Calculated properties

Crystal  Space group  Theory  Remark  ΔH_mix relative to Rb2KPdF6 (I4/m) and Rb2KPdCl6 (I4/m) [meV atom⁻¹]
Rb2KPdCl4F2  C2/m  PET-MAD-S 1.6 (machine-learned potential)  doubtful: the cell and its end members may not have kept one structure  -4.737